{"formula": "ordered InGaGe0.5Si0.5As2", "sg": "Imm2", "xc": "DFT-HSE06", "calculated energy gap [eV]": 0.93}
{"formula": "SbB3N3", "sg": "P-3", "xc": "DFT-HSE06", "calculated energy gap [eV]": 1.43}